DFT results

La on Ti's site in a stack of amorphous Al2O3 between TiN(001) electrodes with 5.2 more O per nm², 1.4 Å from the electrode's outer plane at interface 1, at a site bonded to 5 N + 1 O, 8.6×10¹³ per cm² by LAK (remark: one site in one model; the defect moves or rebonds away from this site) => charge state of the La atom by Bader charge partitioning 2.12 e
La on Ta's site in a stack of amorphous SiO₂ between TaN(001) electrodes with 4.0 more O per nm², at interface 1, in the electrode monolayer next to the oxide, with 5 N–defect and 1 O–defect bonds, 8.0×10¹³ cm⁻² by LAK (remark: one site in one model; includes another atom's leaving its site) => charge state of the La atom by Bader charge partitioning 2.01 e
LaCl₃(101̄0) surface, top La atom (originally bonded to 8 Cl) carrying 2 N2H4, 1.96 nm² supercell by r2SCAN+rVV10 (remark: a state may be metastable) => Bader charge q of the lanthanum atom 2.15 e, total ligand charge from Bader analysis 0.16 e, outward movement of the La atom 0.47 Å, shortest bond length between the La atom and the surface 2.94 Å, remaining surface coordination of the La atom, ligands excluded 8